Simulation summary

NiAs-type ScTe, Mo atom occupying a Sc lattice site, site fraction 1/24 / HSE12s / density of states within about 0.4 eV of the Fermi level: 0.525 states/eV per atom
Ir7Mn (I4/mmm, #139), Mo atom occupying a Mn lattice site, site fraction 1/4 / GGA-PBEsol / density of states within about 0.4 eV of the Fermi level: 0.883 states/eV per atom / spin polarisation near the Fermi level: 4.92 % / net spin moment of the cell: 3.062 μB / largest spin moment on one atom: 2.984 μB
YCu3Al2 (Cmmm), neutral Y-on-Cu antisite (12-fold site), 36-atom cell / r²SCAN / density of states within about 0.4 eV of the Fermi level: 0.370 states/eV per atom
MoHfN2 (P-6m2, #187), neutral N-on-Mo antisite, 32-site supercell / HSE / density of states within about 0.4 eV of the Fermi level: 0.289 states/eV per atom
Ni2Ti3Si4 (C2/m, #12), Fe atom occupying a Ni lattice site, site fraction 1/8 / GGA-PBEsol / density of states within about 0.4 eV of the Fermi level: 0.568 states/eV per atom
Al2In3N3As2 (Cm, #8) / vdW-DF-cx / density of states within about 0.4 eV of the Fermi level: 0.061 states/eV per atom
Au7Sb3 (C2/m, #12), Bi atom occupying a Sb lattice site (10-fold site), 8.33% Bi-doped / r²SCAN / density of states within about 0.4 eV of the Fermi level: 0.345 states/eV per atom
Al8CoHf2 (P4/mmm, #123), Ti atom occupying a Hf lattice site, site fraction 1/8 / r²SCAN / density of states within about 0.4 eV of the Fermi level: 0.366 states/eV per atom
φ-Al10Mn3, Ag atom occupying a Mn lattice site, site fraction 1/6 / HSE / density of states within about 0.4 eV of the Fermi level: 0.350 states/eV per atom / spin polarisation near the Fermi level: -4.28 % / net spin moment of the cell: 15.72 μB / largest spin moment on one atom: 3.574 μB
La2Ni3PtGe4 (C222), Si substituting for Ge (site 1 of 3), 1 in 12 / SOGGA / density of states within about 0.4 eV of the Fermi level: 0.615 states/eV per atom
Ti3Pd5 (P4/mmm) / optB88-vdW / density of states within about 0.4 eV of the Fermi level: 0.815 states/eV per atom
Zr5Sb4 (P63/mcm, #193) / r²SCAN / density of states within about 0.4 eV of the Fermi level: 0.558 states/eV per atom
Ti2In5 (P4/mbm) / HSE / density of states within about 0.4 eV of the Fermi level: 0.473 states/eV per atom
CuIr2Sc3 (P4/mmm, #123), neutral Sc vacancy (8-fold site), 24-site supercell / GGA-PBEsol / density of states within about 0.4 eV of the Fermi level: 0.502 states/eV per atom
Ni3Fe3Cu2 (Cmmm) / GGA-PBEsol / density of states within about 0.4 eV of the Fermi level: 0.876 states/eV per atom / spin polarisation near the Fermi level: -52.75 % / shear modulus (Hill average): 82.61 GPa / Young's modulus (Hill average): 217.6 GPa / highest zone-centre vibration of the computed cell: 288.3 cm⁻¹ / largest spin moment on one atom: 2.769 μB
AuNi3Sb8 (R-3, #148) / BEEF-vdW / density of states within about 0.4 eV of the Fermi level: 0.398 states/eV per atom